Crystal; Space group; System; Functional; Remark; Result
monoclinic HfO₂; P2₁/c; pair made of a Li interstitial defect and Hf-site Ti (Liᵢ–Ti_Hf), spin magnetic moments of 1 and 2 μB in charge states 0 and -1, respectively; DFT-HSE06; "the host also self-traps holes; such values missed their lab check"; PL FWHM (0 K, hole capture, initial charge -1) 0.54 eV
wurtzite GaN; -; pair made of a N monovacancy and Ga-site Al (V_N–Al_Ga), spin magnetic moments of 0 and 1 μB in charge states +3 and +2, respectively; HISS; "one charge is never the lowest (negative U); the pair isn't bound at some charges; such values missed their lab check"; emission FWHM at 0 K for electron capture in charge state +3 0.43 eV
4H-SiC; P63mc; Be on Si's site next to Mg on Si's site, on the hexagonal site of Si and the hexagonal site of Si, net spin 1 μB at charge -1 and 0 μB at charge -2, in a metastable form at charge -2; DFT-HSE06; "the spin is unsure; such values missed their lab check"; "emission FWHM at 0 K for electron capture in charge state -1 0.42 eV; PL FWHM (0 K, hole capture, initial charge -2) 0.35 eV"
β-Ga₂O₃; -; pair made of an O monovacancy and Ga-site Be (V_O–Be_Ga), with the Ga site 6-coordinated by O (⟨d⟩ = 2.00 Å) and the O site 3-coordinated by Ga (⟨d⟩ = 1.87 Å), net spin moment 1 μ_B at q = 0, 0 μ_B at q = -1, q = 0 metastable; DFT-HSE06; "one charge is never the lowest (negative U); the host also self-traps holes; such values missed their lab check"; PL FWHM (0 K, hole capture, initial charge -1) 0.51 eV